Computed values

With RPBE ΔSCF on r2SCAN+rVV10 geometries, we obtain for a surface Mo atom (bonded to 10 Mo, and to O of the adsorbate; 0.1 Å above the adsorbate-free surface's top heavy atom; one of 2 alike) beside intact adsorbed butanal on bare Mo(110) (coverage 0.89 per nm²) (remark: its lab check passed, but had no case like this) a binding energy of the Mo 3d5/2 photoemission line (zero at the Fermi level, calibrated using one measured line) of 227.84 eV and a ΔBE(Mo 3d5/2) vs. the substrate peak of -0.05 eV.